At the r2SCAN level, In substituting for Si in Sc4Ga3Si (Pmm2) (1 in 4) shows a unit-cell parameter a of 3.846 Å, a cell length b of 4.059 Å, a unit cell dimension c of 10.16 Å, an average distance from the impurity site to the 9 nearest atoms of 2.904 Å and a relative change in volume per atom of 1.941 %.
At the r2SCAN level, Br substituting for O in CdO (Fm-3m) (1 in 16) shows a unit-cell parameter a of 4.809 Å, an average distance from the impurity site to the 6 nearest atoms of 2.634 Å and a relative change in volume per atom of 5.452 %.